Simulation summary

monoclinic Sn2Pt2S4TeSe3 in Cm; SCAN+rVV10 (remark: doubtful: it includes the strain energy of another functional's geometry); energy relative to the composition-weighted average of SnPtS2Te2 and SnPtS2Se2 in their P2/m forms: 3.102 meV per atom